crystal & symmetry & case & functional & result \\
\hline
Ti3Cr2Ge3 & P6_3/mcm & - & DFT (PBEsol) & pressure coefficient of the highest zone-center phonon frequency 3.05 cm⁻¹ per GPa; −∂ln ω/∂ln V of the highest-frequency phonon at Γ 1.58; Raman pressure coefficient ∂ω/∂p (highest-frequency Raman line) 2.94 cm⁻¹ per GPa; smallest zone-centre mode Grüneisen parameter γi (ω > 50 cm⁻¹) 0.91; B (hydrostatic compression) 173 GPa; maximum phonon frequency ω_max at the Gamma point (no NAC) 336 1/cm \\
cubic GeTe (100) surface & Fm-3m & - & DFT (r2SCAN) & E_vac − E_VBM 4.41 eV \\
ordered Ga0.2Al0.8P & Cmc2_1 & - & hybrid DFT (HSE06) & volume per atom 20.5 A^3/atom \\
YGaGe & Cmcm & - & DFT (r2SCAN) & volume per atom 20.5 A^3/atom \\
LiAgCdSnSe2S2 & C2 & - & DFT (r2SCAN) & volume per atom 25.3 A^3/atom \\
Li3Hf5Co3Ni2Ge5 & C2 & - & r²SCAN+rVV10 & D_calc 10.17 g/cm^3; signed distance to the hull of all other phases (positive above) 31 meV per atom; cohesive energy 5.22 eV atom⁻¹ \\
Be4GaO4N & Imm2 & - & DFT (r2SCAN) & ΔEf -2.33 eV atom⁻¹ \\
FeCoP2 & P2_1/c & - & DFT (r2SCAN) & compression modulus 216 GPa \\
Ag3Au3Ta2Te8 & R3m & temperature: 300, bands: hse06, carriers: holes, doping: 19 & r²SCAN's bands fitted to HSE06's (with spin-orbit coupling) & HSE06 band gap of the underlying bands, including spin–orbit coupling 1.69 eV \\
Bi2OSe2 & P4/nmm & carriers: holes & full matrix elements in PBEsol, on HSE06's bands & mobility of holes computed using the full matrix elements 140 cm² V⁻¹ s⁻¹ \\
As4S4 & P2_1/c & - & BSE on r²SCAN & X-ray linear dichroism (XLD) at the sulfur K edge 0.58 Mb; Bethe-Salpeter exciton binding energy Eb of the first S 1s absorption peak 0.8 eV \\
TlCuO & R-3c & - & r²SCAN+U & compression modulus 20 GPa \\